First-principles data

compound; space group; theory; result
Pt2B; Pnnm; DFT-r2SCAN; "field gradient Vzz (B) 0.69 ×10²¹ V/m²; field gradient's asymmetry (B) 0.39; quadrupole coupling size (B) 0.673 MHz; highest NQR line (B) 0.345 MHz"
CuMg11La; C2/m, monoclinic; DFT-r2SCAN; "field gradient Vzz (La) 3.20 ×10²¹ V/m²; field gradient's asymmetry (La) 0.05; quadrupole coupling size (La) 15.9 MHz; highest NQR line (La) 3.41 MHz; field gradient Vzz (Cu) -1.43 ×10²¹ V/m²; field gradient's asymmetry (Cu) 0.19"
SrPt6Au6; Immm; DFT-r2SCAN; "field gradient Vzz (Sr) -0.59 ×10²¹ V/m²; field gradient's asymmetry (Sr) 0.20; quadrupole coupling size (Sr) 4.34 MHz; highest NQR line (Sr) 0.721 MHz"
CoNiCu2; R3m; DFT-r2SCAN; "field gradient Vzz (Co) 2.08 ×10²¹ V/m²; field gradient's asymmetry (Co) 0.00; quadrupole coupling size (Co) 21.1 MHz; highest NQR line (Co) 4.52 MHz; field gradient Vzz (Ni) -0.11 ×10²¹ V/m²; field gradient's asymmetry (Ni) 0.00"
SnFr2Cl4; I4/mmm, tetragonal; r²SCAN+rVV10; "field gradient Vzz (Fr) -5.27 ×10²¹ V/m²; field gradient's asymmetry (Fr) 0.00; field gradient Vzz (Sn) 0.124 ×10²¹ V/m²; field gradient's asymmetry (Sn) 0.00"
CaYNiO4; I4mm; r²SCAN+U; "field gradient Vzz (Ca) -2.65 ×10²¹ V/m²; field gradient's asymmetry (Ca) 0.00; quadrupole coupling size (Ca) 2.61 MHz; highest NQR line (Ca) 0.560 MHz; field gradient Vzz (Y) -9.96 ×10²¹ V/m²; field gradient's asymmetry (Y) 0.00"
RuY2B6; Pbam, orthorhombic; DFT-r2SCAN; "field gradient Vzz (Ru) -3.09 ×10²¹ V/m²; field gradient's asymmetry (Ru) 0.27; quadrupole coupling size (Ru) 34.3 MHz; highest NQR line (Ru) 10.2 MHz"
PdGeTeO6; P-31c, trigonal; DFT-r2SCAN; "field gradient Vzz (Ge) 2.41 ×10²¹ V/m²; field gradient's asymmetry (Ge) 0.00; quadrupole coupling size (Ge) 11.4 MHz; highest NQR line (Ge) 1.91 MHz; field gradient Vzz (Te) 5.09 ×10²¹ V/m²; field gradient's asymmetry (Te) 0.00"
La2RhPdGe4; Amm2; DFT-r2SCAN; "field gradient Vzz (Rh) -2.13 ×10²¹ V/m²; field gradient's asymmetry (Rh) 0.85; field gradient Vzz (Pd) -3.06 ×10²¹ V/m²; field gradient's asymmetry (Pd) 0.69; quadrupole coupling size (Pd) 48.9 MHz; highest NQR line (Pd) 13.6 MHz"
AlTi5; P-62m, hexagonal; DFT-r2SCAN; "field gradient Vzz (Al) -0.47 ×10²¹ V/m²; field gradient's asymmetry (Al) 0.00; quadrupole coupling size (Al) 1.67 MHz; highest NQR line (Al) 0.502 MHz"
Pd2CuSe2; Ibam, orthorhombic; DFT-r2SCAN; "field gradient Vzz (Cu) 1.83 ×10²¹ V/m²; field gradient's asymmetry (Cu) 0.32; quadrupole coupling size (Cu) 9.72 MHz; highest NQR line (Cu) 4.94 MHz; field gradient Vzz (Se) -2.00 ×10²¹ V/m²; field gradient's asymmetry (Se) 0.40"
NaCmPo2; R-3m, rhombohedral; r²SCAN+rVV10; "field gradient Vzz (Na) -0.039 ×10²¹ V/m²; field gradient's asymmetry (Na) 0.00; quadrupole coupling size (Na) 0.098 MHz; highest NQR line (Na) 0.049 MHz; field gradient Vzz (Po) 0.29 ×10²¹ V/m²; field gradient's asymmetry (Po) 0.51"
Ga2PdBaGe; I4mm, tetragonal; DFT-r2SCAN; "field gradient Vzz (Ba) 6.19 ×10²¹ V/m²; field gradient's asymmetry (Ba) 0.00; quadrupole coupling size (Ba) 35.3 MHz; highest NQR line (Ba) 17.7 MHz; field gradient Vzz (Pd) -3.29 ×10²¹ V/m²; field gradient's asymmetry (Pd) 0.00"
Mg6IrGa2; P-62m; DFT-r2SCAN; "field gradient Vzz (Ga) 7.92 ×10²¹ V/m²; field gradient's asymmetry (Ga) 0.00; quadrupole coupling size (Ga) 32.7 MHz; highest NQR line (Ga) 16.4 MHz"
Cu3Ti4Sc2N3; C2/c, monoclinic; DFT-r2SCAN; "field gradient Vzz (Sc) 1.53 ×10²¹ V/m²; field gradient's asymmetry (Sc) 0.23; quadrupole coupling size (Sc) 8.12 MHz; highest NQR line (Sc) 1.73 MHz"
Pd6CuSb; P4/mmm; DFT-r2SCAN; "field gradient Vzz (Cu) 1.02 ×10²¹ V/m²; field gradient's asymmetry (Cu) 0.00; quadrupole coupling size (Cu) 5.41 MHz; highest NQR line (Cu) 2.71 MHz; field gradient Vzz (Sb) -2.20 ×10²¹ V/m²; field gradient's asymmetry (Sb) 0.00"